r2SCAN meta-GGA predicts that orthorhombic Sc3Co3Al in Cmcm has a bulk modulus of 105 GPa.
r2SCAN+rVV10 predicts that trigonal Sc3Sb2Se in P-3m1 has a bulk modulus of 76 GPa.
r2SCAN+rVV10 predicts that monoclinic ordered Hg0.5Cd0.5Te0.25Se0.75 in C2 has a bulk modulus of 50 GPa.
r2SCAN+rVV10 predicts that tetragonal ScTiSb in P4/nmm has a bulk modulus of 98 GPa.
r2SCAN meta-GGA predicts that Ga3AlN4 in Cm has a bulk modulus of 201 GPa.
r2SCAN meta-GGA gives orthorhombic MgCu2Ga3 in Immm a bulk modulus of 89 GPa.
r2SCAN meta-GGA predicts that orthorhombic ScPtCu2 in Pmmn has a bulk modulus of 143 GPa.
r2SCAN+rVV10 predicts that monoclinic BiAsTe3 in P21/m has a bulk modulus of 30 GPa.
r2SCAN meta-GGA gives Ti3Sn in Pm-3n a bulk modulus of 116 GPa.
r2SCAN meta-GGA gives orthorhombic osmium sesquisilicide (Os2Si3) in Pbcn a bulk modulus of 242 GPa.
r2SCAN+rVV10 gives hexagonal BiInO2 in P63/mmc a bulk modulus of 130 GPa.
r2SCAN meta-GGA predicts that ScZrOs2 in Fm-3m has a bulk modulus of 202 GPa.
r2SCAN meta-GGA predicts that hexagonal NiSn in P63/mmc has a bulk modulus of 126 GPa.
r2SCAN meta-GGA predicts that cubic lanthanum cerate (La2Ce2O7) in Fd-3m has a bulk modulus of 140 GPa.
r2SCAN+rVV10 gives defect chalcopyrite HgGa2Te4 in I-4 a bulk modulus of 34 GPa.
r2SCAN meta-GGA predicts that TiTa5C6 in C2/m has a bulk modulus of 327 GPa.
r2SCAN meta-GGA gives PrNi2As2 in P4/nmm a bulk modulus of 127 GPa.
r2SCAN meta-GGA predicts that hexagonal Mo2InN in P63/mmc has a bulk modulus of 131 GPa.
r2SCAN meta-GGA gives Mo3B2 in P4/mbm a bulk modulus of 315 GPa.
r2SCAN+rVV10 gives HgIn4P4S in Cm a bulk modulus of 67 GPa.
r2SCAN meta-GGA gives Li5MgIn2 in I4/mmm a bulk modulus of 28 GPa.
r2SCAN meta-GGA gives Li3Ir in Pnma a bulk modulus of 55 GPa.
r2SCAN meta-GGA predicts that Sr2GeSe2S2 in Ama2 has a bulk modulus of 37 GPa.
r2SCAN meta-GGA gives cubic tungsten (W) in Im-3m a bulk modulus of 321 GPa. When it is measured, the bulk modulus is 323 GPa (298 K).
r2SCAN+rVV10 predicts that Mn5Ge3 in P63/mcm has a bulk modulus of 116 GPa.
r2SCAN meta-GGA predicts that orthorhombic CdBeSe2 in Pna21 has a bulk modulus of 64 GPa.
r2SCAN meta-GGA predicts that cubic ordered InSb0.125As0.875 in F-43m has a bulk modulus of 55 GPa.
r2SCAN+rVV10 gives triclinic CeHf7O16 in P1 a bulk modulus of 220 GPa.
r2SCAN meta-GGA gives Ba2BiIrO6 in R-3 a bulk modulus of 137 GPa.
r2SCAN meta-GGA gives monoclinic TiCr2Po4 in C2/m a bulk modulus of 47 GPa.
r2SCAN meta-GGA gives orthorhombic Cs2ZrSe3 in Cmcm a bulk modulus of 21 GPa.
r2SCAN meta-GGA gives sodalite-type Sr4Al6O12Te a bulk modulus of 87 GPa.